Calculated properties

At the DFT (r2SCAN) level, TaNb5C6 [C2/m] shows an elongation of the equilibrium shape of 1, a flatness of the equilibrium shape of 1, a mean surface energy of the equilibrium shape of 1.586 J/m², a formation energy of a 5 nm particle of -0.481 eV per atom and a sphericity of the equilibrium shape of 0.81.

According to r2SCAN+U+rVV10, NiFeO(PO4) [Pnma] has an elongation of the equilibrium shape of 1.06, a flatness of the equilibrium shape of 1.39, a share of the equilibrium shape on its main form of face of 25 %, a mean surface energy of the equilibrium shape of 1.32 J/m², a formation energy of a 5 nm particle of -1.873 eV per atom and a sphericity of the equilibrium shape of 0.90.

According to DFT (r2SCAN), orthorhombic O3SrTc [Pnma] has an elongation of the equilibrium shape of 1.01, a flatness of the equilibrium shape of 1.03, a mean surface energy of the equilibrium shape of 1.471 J/m² and a formation energy of a 5 nm particle of -2.283 eV per atom.

At the DFT (r2SCAN) level, MgCu2-type HfMo2 shows an elongation of the equilibrium shape of 1, a flatness of the equilibrium shape of 1, a mean surface energy of the equilibrium shape of 2.898 J/m², a formation energy of a 5 nm particle of 0.230 eV per atom and a sphericity of the equilibrium shape of 0.98.

At the r2SCAN+rVV10 level, hexagonal B2Ru3Y [P6/mmm] shows an elongation of the equilibrium shape of 1.02, a flatness of the equilibrium shape of 1, a share of the equilibrium shape on its main form of face of 25 %, a mean surface energy of the equilibrium shape of 2.64 J/m², a formation energy of a 5 nm particle of -0.239 eV per atom and a sphericity of the equilibrium shape of 0.98.

At the DFT (r2SCAN) level, L10 NiPt [P4/mmm] shows an elongation of the equilibrium shape of 1, a flatness of the equilibrium shape of 1.012, a mean surface energy of the equilibrium shape of 1.85 J/m², a formation energy of a 5 nm particle of 0.069 eV per atom and a sphericity of the equilibrium shape of 0.91.

At the DFT (r2SCAN) level, hexagonal Cu5In [P-62m] shows an elongation of the equilibrium shape of 1.03, a flatness of the equilibrium shape of 1, a share of the equilibrium shape on its main form of face of 33 %, a mean surface energy of the equilibrium shape of 1.31 J/m², a formation energy of a 5 nm particle of 0.147 eV per atom and a sphericity of the equilibrium shape of 0.96.

According to DFT (r2SCAN), monoclinic Ir3O8Sr2 [C2/m] has an elongation of the equilibrium shape of 1.23, a flatness of the equilibrium shape of 1.18, a share of the equilibrium shape on its main form of face of 29 %, a mean surface energy of the equilibrium shape of 1.00 J/m², a formation energy of a 5 nm particle of -1.496 eV per atom and a sphericity of the equilibrium shape of 0.91.